{"compound": "the aqueous cleavage of the Sc-N bond of ScCl2(H2O)-NHSc(OH)2(H2O) (a cluster model of ScN) by water", "system": "3 further explicit waters, in pure water, hydrolysis", "method": "B3LYP-D4/C-PCM", "remark": "this method missed its lab check; the metal has fewer neighbors than in many solids, so may react far more easily than its film; the metal may hold too few waters; ωB97M-V's barriers on metals are below measured ones; forms with a further bridge, which can be much lower, were left out", "Gibbs energy rise at 25 °C (between the two points that set ωB97M-V's barrier) [kJ/mol]": 64.4}